Calculated properties

Q: What does DFT (LDA) give for a neutral ruthenium vacancy (V(Ru)) in Y₂Ru₃Cu (space group R3̄m) (24-atom supercell, referenced to the pure elements) (remark: doubtful: it includes the strain energy of another functional's geometry)?
A: The defect formation energy is 1.94 eV.

Q: What does DFT (LDA) give for neutral germanium on the silicon site (Ge(Si)) in MoGeSi (space group P4/nmm) (24-atom supercell, referenced to the pure elements) (remark: doubtful: it includes the strain energy of another functional's geometry)?
A: The defect formation energy is 0.63 eV.

Task: estimate the DFT (r2SCAN) result for neutral nickel on the aluminum site (Ni(Al)) (site 3 of 3) in Y₂NiAl₈ (space group P4/mmm) (33-atom supercell, referenced to the pure elements).
Answer: defect formation energy 0.44 eV

Q: What does DFT-PBEsol give for a neutral H interstitial in Ta5AlSi2 (space group I4/mcm) (32-atom cell, from the pure elements)?
A: The defect formation energy is -0.64 eV.

Q: What does r2SCAN+SOC give for a neutral silicon vacancy (V(Si)) (next to 6 Cu, 2 Hf and 1 Ti) in Hf₂TiCu₄Si₄ (space group C2/m) (33-atom supercell, referenced to the pure elements) (remark: doubtful: it includes the strain energy of another functional's geometry)?
A: The defect formation energy is 1.99 eV.

Task: estimate the hybrid DFT (HSE06) result for a neutral oxygen vacancy (V(O)) in YSO (space group Cmce) (36-atom supercell, referenced to the pure elements).
Answer: defect formation energy 6.60 eV

Task: estimate the hybrid DFT (HSE06) result for a neutral oxygen vacancy (V(O)) (site 1 of 5) in SiO₂ (space group Cmc2₁) (24-site supercell, μ_O at the O-rich limit).
Answer: defect formation energy 5.17 eV

Q: What does hybrid DFT (HSE06) give for neutral gallium on the indium site (Ga(In)) in BaIn₄Ga₃ (space group P4/mmm) (32-atom supercell, referenced to the pure elements) (remark: doubtful: it includes the strain energy of another functional's geometry)?
A: The defect formation energy is 0.01 eV.

Q: What does DFT (r2SCAN) give for a neutral platinum vacancy (V(Pt)) (site 2 of 2) in Rb₂Pt₃S₄ (space group Fmmm) (36-atom supercell, referenced to the pure elements)?
A: The defect formation energy is 1.92 eV.

Q: What does hybrid DFT (HSE06) give for a neutral Cu interstitial in IrCuB (space group Fdd2) (24-atom cell, from the pure elements) (remark: doubtful: it includes the strain energy of another functional's geometry)?
A: The defect formation energy is 1.65 eV.

Task: estimate the hybrid DFT (HSE06) result for a neutral ruthenium vacancy (V(Ru)) (next to 4 Al, 3 Ta and 1 Ti) in Ti₂TaRu₆Al₃ (space group P3̄m1) (36-atom supercell, referenced to the pure elements) (remark: doubtful: it includes the strain energy of another functional's geometry).
Answer: defect formation energy 2.94 eV

Task: estimate the r2SCAN+D4 result for a neutral Cs interstitial in Cs2CuAuI6 (space group I4/mmm) (30-atom cell, from the pure elements) (remark: doubtful: it includes the strain energy of another functional's geometry).
Answer: defect formation energy -1.62 eV

Task: estimate the DFT (r2SCAN) result for a neutral F vacancy in RbK2H2F (space group I4/mmm) (30-atom cell, from the pure elements).
Answer: defect formation energy 6.43 eV

Task: estimate the DFT-PBEsol result for neutral sulfur on the lead site (S(Pb)) (site 3 of 4) in Pb₄Sn₃S₇ (space group Imm2) (28-atom supercell, referenced to the pure elements).
Answer: defect formation energy 2.60 eV

Task: estimate the hybrid DFT (HSE06) result for a neutral O interstitial in InSeS (space group P21/c) (24-atom cell, from the pure elements) (remark: doubtful: it includes the strain energy of another functional's geometry).
Answer: defect formation energy -0.47 eV

Q: What does hybrid DFT (HSE06) give for a neutral Al-on-In antisite (site 2 of 2) in Sc3In2AlN6 (space group Pmm2) (48-atom cell, from the pure elements) (remark: doubtful: it includes the strain energy of another functional's geometry)?
A: The defect formation energy is -2.36 eV.

Task: estimate the hybrid DFT (HSE06) result for neutral aluminum on the zinc site (Al(Zn)) in ZnAl (space group P4/nmm) (32-site supercell, μ_Al at the Al-rich limit) (remark: doubtful: it includes the strain energy of another functional's geometry).
Answer: defect formation energy 0.12 eV

Q: What does PET-MAD-S 1.6 (machine-learned potential) give for a neutral aluminum vacancy (V(Al)) (next to 8 Al, 3 Nb and 1 W) in TiNb₂WAl₁₂ (space group Cmm2) (48-atom supercell, referenced to the pure elements)?
A: The defect formation energy is 1.88 eV.

Task: estimate the DFT-PBEsol result for a neutral Zr-on-Ca antisite in Ca6ZrSe8 (space group Fm-3m) (30-atom cell, from the pure elements) (remark: doubtful).
Answer: defect formation energy 2.23 eV

Q: What does DFT-PBEsol give for a neutral silicon self-interstitial (Siᵢ) in GeSi₁₃ (space group R3) (28-site supercell, μ_Si at the Si-rich limit)?
A: The defect formation energy is 3.20 eV.

Task: estimate the BEEF-vdW result for a neutral Sn vacancy (site 2 of 2) in Zr2TiSn2Se10 (space group P3m1) (45-atom cell, from the pure elements) (remark: doubtful: it includes the strain energy of another functional's geometry).
Answer: defect formation energy 2.17 eV

Q: What does r2SCAN+D3(BJ)-ATM+SOC give for a neutral N vacancy (site 3 of 4) in TaW3N4 (space group Pmm2) (32-atom cell, from the pure elements) (remark: doubtful: it includes the strain energy of another functional's geometry)?
A: The defect formation energy is 1.48 eV.

Q: What does hybrid DFT (HSE06) give for a neutral hydrogen self-interstitial (Hᵢ) in Cs₂LiMnH₆ (space group P3̄) (30-atom supercell, referenced to the pure elements) (remark: doubtful: it includes the strain energy of another functional's geometry)?
A: The defect formation energy is 0.67 eV.

Q: What does MS-PBEl give for a neutral lanthanum vacancy (V(La)) in MgLa₂Sn₉ (space group P4/mmm) (24-atom supercell, referenced to the pure elements) (remark: doubtful: it includes the strain energy of another functional's geometry)?
A: The defect formation energy is 2.99 eV.

Task: estimate the MACE-MPA-0 (machine-learned potential) result for a neutral gold vacancy (V(Au)) (site 1 of 2) in ordered Zr₁.₅Ti₁.₅Au (space group Pmm2) (32-atom supercell, referenced to the pure elements).
Answer: defect formation energy 3.29 eV

Q: What does DFT-PBEsol give for a neutral Mg-on-Co antisite (site 4 of 4) in Mg3HfCo8 (space group P3m1) (36-atom cell, from the pure elements)?
A: The defect formation energy is 1.24 eV.

Q: What does r2SCAN+SOC give for a neutral In-on-Al antisite (site 4 of 9) in InAl9Sb10 (space group P1) (40-atom cell, from the pure elements) (remark: doubtful: it includes the strain energy of another functional's geometry)?
A: The defect formation energy is 0.10 eV.

Task: estimate the r2SCAN+rVV10 result for a neutral copper vacancy (V(Cu)) (site 4 of 5) in NiCu₇ (space group P2/m) (32-site supercell, μ_Ni at the Ni-rich limit).
Answer: defect formation energy 1.35 eV

Q: What does DFT (r2SCAN) give for a neutral Co vacancy in MnCo2Ga3 (space group P4/mmm) (24-atom cell, from the pure elements) (remark: doubtful)?
A: The defect formation energy is 0.15 eV.

Q: What does DFT (LDA) give for the neutral carbon interstitial (Cᵢ) in ScZnGaAl (space group Pmmm) (32-atom supercell, referenced to the pure elements) (remark: doubtful: it includes the strain energy of another functional's geometry)?
A: The defect formation energy is 0.88 eV.

Task: estimate the DFT-PBEsol result for neutral gallium on the zinc site (Ga(Zn)) in Ti₂ZnGa (space group P4/mmm) (32-atom supercell, referenced to the pure elements).
Answer: defect formation energy -0.58 eV

Task: estimate the MACE-MPA-0 (machine-learned potential) result for a neutral oxygen vacancy (V(O)) in AcOCl (space group P4/nmm) (24-atom supercell, referenced to the pure elements).
Answer: defect formation energy 6.85 eV